First-principles data

Calculations on CoCu [P4/mmm] with PBE yield a crystal density of 8.799 g/cm3, a mean distance to the closest neighbouring atom of 2.471 Å, an average distance from Co to its 12 nearest neighbors of 2.541 Å and an average distance from Cu to its 12 nearest neighbors of 2.541 Å. With PBE+D3(BJ), we obtain for Ti$_{4}$S$_{4}$TeSe$_{3}$ [P3m1, No. 156] a crystal density of 4.725 g/cm3, a mean distance to the closest neighbouring atom of 2.462 Å, a lattice parameter along the a axis of 6.863 Å, a c of 5.895 Å, an average distance from Se to its 3 nearest neighbors of 2.562 Å and an average distance from Te to its 3 nearest neighbors of 2.765 Å. With PBEsol, we obtain for K$_{2}$PdBrCl$_{3}$ [Amm2, No. 38] a crystal density of 2.978 g/cm3, a mean distance to the closest neighbouring atom of 2.575 Å, a lattice parameter along the a axis of 4.141 Å, a unit-cell parameter b of 10.24 Å, a c of 9.751 Å and a mean nearest-neighbour distance of Cl of 2.298 Å. Calculations on SiCO$_{4}$ [C222$_{1}$, No. 20] with PBEsol yield a crystal density of 2.836 g/cm3, a mean distance to the closest neighbouring atom of 1.423 Å, a lattice parameter along the a axis of 6.254 Å, a unit-cell parameter b of 6.260 Å, a c of 6.227 Å and an average distance from Si to its 4 nearest neighbors of 1.633 Å. With PBE, we obtain for Hf3Ti [Imm2] a crystal density of 11.40 g/cm3, a mean distance to the closest neighbouring atom of 3.050 Å, a lattice parameter along the a axis of 3.150 Å, a unit-cell parameter b of 9.914 Å, a c of 5.441 Å and an average distance from Hf to its 12 nearest neighbors of 3.112 Å. Calculations on Ga$_{2}$Al$_{2}$SiGeO$_{10}$ [P1, No. 1] with PBE yield a crystal density of 3.918 g/cm3, a mean distance to the closest neighbouring atom of 1.765 Å, a lattice parameter along the a axis of 5.752 Å, a unit-cell parameter b of 8.122 Å, a c of 8.242 Å and an average distance from Ge to its 4 nearest neighbors of 1.771 Å. With LDA, we obtain for Sc$_{2}$AlInN$_{4}$ [Pmm2, No. 25] a crystal density of 5.630 g/cm3, a mean distance to the closest neighbouring atom of 2.149 Å, a lattice parameter along the a axis of 3.110 Å, a unit-cell parameter b of 4.428 Å, a c of 6.162 Å and an average distance from In to its 6 nearest neighbors of 2.228 Å. Calculations on Cs$_{2}$FCl [P4/mbm, No. 127] with PBEsol yield a crystal density of 4.326 g/cm3, a mean distance to the closest neighbouring atom of 3.005 Å, a lattice parameter along the a axis of 7.934 Å, a c of 3.906 Å and an average distance from Cl to its 14 nearest neighbors of 3.690 Å. Measurements on Ti2O3 (R-3c) find a density of 4486 kg/m³ (corundum, calculated density) and a = 5.148, c = 13.63 Å (corundum type). With PBE, we obtain for tistarite (Ti$_{2}$O$_{3}$) a crystal density of 4.535 g/cm3, a mean distance to the closest neighbouring atom of 2.021 Å, a lattice parameter along the a axis of 5.101 Å, a c of 14.01 Å and an average distance from Ti to its 6 nearest neighbors of 2.050 Å. With r2SCAN, we obtain for Sr$_{2}$Cl$_{3}$I [P$\bar{6}$m2, No. 187] a crystal density of 2.615 g/cm3, a mean distance to the closest neighbouring atom of 2.881 Å, a lattice parameter along the a axis of 5.022 Å, a c of 11.88 Å and an average distance from Cl to its 2 nearest neighbors of 2.858 Å. With PBEsol, we obtain for TlGaAl$_{2}$ [P2/m, No. 10] a crystal density of 6.813 g/cm3, an average distance from Ga to its 12 nearest neighbors of 3.053 Å and an average distance from Tl to its 12 nearest neighbors of 3.053 Å. Calculations on Si$_{2}$GeO$_{6}$ [C2, No. 5] with PBEsol yield a crystal density of 3.170 g/cm3, a mean distance to the closest neighbouring atom of 1.639 Å, a lattice parameter along the a axis of 8.664 Å, a unit-cell parameter b of 4.933 Å, a c of 5.511 Å and a lattice parameter β (conventional cell) of 90.66 °. With PBE, we obtain for TaNb3Ge2Se2 [C2] a crystal density of 8.907 g/cm3, a mean distance to the closest neighbouring atom of 2.630 Å, a lattice parameter along the a axis of 4.938 Å, a unit-cell parameter b of 11.68 Å, a c of 4.938 Å and a lattice parameter β (conventional cell) of 92.14 °. With PBE, we obtain for Ag$_{2}$As$_{2}$S$_{3}$Te$_{2}$Se [Cm, No. 8] a crystal density of 4.568 g/cm3, a mean distance to the closest neighbouring atom of 2.466 Å, a lattice parameter along the a axis of 10.60 Å, a unit-cell parameter b of 8.196 Å, a c of 8.047 Å and a lattice parameter β (conventional cell) of 124.1 °. Calculations on Zr$_{3}$TaC$_{4}$ [Pm$\bar{3}$m, No. 221] with PBE yield a crystal density of 8.336 g/cm3, a mean distance to the closest neighbouring atom of 2.322 Å, a lattice parameter along the a axis of 4.644 Å, an average distance from Ta to its 6 nearest neighbors of 2.322 Å and an average distance from Zr to its 6 nearest neighbors of 2.322 Å. Calculations on ReW$_{2}$O$_{9}$ [P$\bar{3}$m1, No. 164] with LDA yield a crystal density of 7.169 g/cm3, a mean distance to the closest neighbouring atom of 1.877 Å, a lattice parameter along the a axis of 5.343 Å, a c of 6.539 Å, an average distance from Re to its 6 nearest neighbors of 1.871 Å and an average distance from W to its 6 nearest neighbors of 1.897 Å. Calculations on Sr2TiSnO6 [P4mm] with LDA yield a crystal density of 5.924 g/cm3, a mean distance to the closest neighbouring atom of 2.071 Å, a lattice parameter along the a axis of 5.552 Å, a c of 3.981 Å and an average distance from Sr to its 12 nearest neighbors of 2.791 Å. With PBEsol, we obtain for Si$_{4}$GeC$_{3}$ [P$\bar{4}$3m, No. 215] a crystal density of 3.643 g/cm3, a mean distance to the closest neighbouring atom of 1.991 Å, a lattice parameter along the a axis of 4.653 Å, an average distance from C to its 4 nearest neighbors of 1.961 Å and an average distance from Ge to its 4 nearest neighbors of 2.201 Å. With PBE, we obtain for RuCoPd$_{2}$Si$_{8}$ [R$\bar{3}$m, No. 166] a crystal density of 5.490 g/cm3, a mean distance to the closest neighbouring atom of 2.395 Å, a lattice parameter along the a axis of 3.951 Å, a c of 40.09 Å and an average distance from Pd to its 8 nearest neighbors of 2.502 Å. With r2SCAN, we obtain for HfNbW4Zr2Si8 [Pm] a crystal density of 9.497 g/cm3, a mean distance to the closest neighbouring atom of 2.551 Å, a lattice parameter along the a axis of 6.188 Å, a unit-cell parameter b of 4.038 Å, a c of 9.901 Å and a lattice parameter β (conventional cell) of 92.16 °. With PBE, we obtain for InSbSeTe$_{2}$ [Pm, No. 6] a crystal density of 5.957 g/cm3, a mean distance to the closest neighbouring atom of 2.890 Å, a lattice parameter along the a axis of 7.278 Å, a unit-cell parameter b of 4.239 Å, a c of 10.53 Å and a lattice parameter β (conventional cell) of 101.6 °. Calculations on Co$_{3}$PtPd$_{8}$Ni$_{4}$ [R3m, No. 160] with PBEsol yield a crystal density of 11.64 g/cm3, a mean distance to the closest neighbouring atom of 2.549 Å, a lattice parameter along the a axis of 2.660 Å, a c of 101.9 Å, an average distance from Co to its 12 nearest neighbors of 2.625 Å and an average distance from Pt to its 12 nearest neighbors of 2.726 Å. With r2SCAN, we obtain for TaNbW$_{2}$O$_{8}$ [Cmm2, No. 35] a crystal density of 9.227 g/cm3, a mean distance to the closest neighbouring atom of 1.997 Å, a lattice parameter along the a axis of 6.970 Å, a unit-cell parameter b of 6.983 Å, a c of 5.691 Å and an average distance from Nb to its 6 nearest neighbors of 2.088 Å. With r2SCAN, we obtain for CoNiTi$_{2}$O$_{6}$ [R3, No. 146] (remark: not the ground state) a crystal density of 5.083 g/cm3, a mean distance to the closest neighbouring atom of 1.903 Å, a lattice parameter along the a axis of 5.041 Å, a c of 13.78 Å, an average distance from Ni to its 6 nearest neighbors of 2.066 Å and an average distance from Co to its 6 nearest neighbors of 2.095 Å.